First-principles data

Q: What does PET-MAD-S 1.6 (machine-learned potential) give for Si₃Sn₂ (C2/m) (strained +1.2% in shear between [001] and [010])?
A: The elastic strain energy is 0.436 meV per atom and the tangential stress is 0.497 GPa.

Q: What does PBEsol give for Cd₂SSe (P4̄m2)?
A: The V/N is 26 Å³/atom.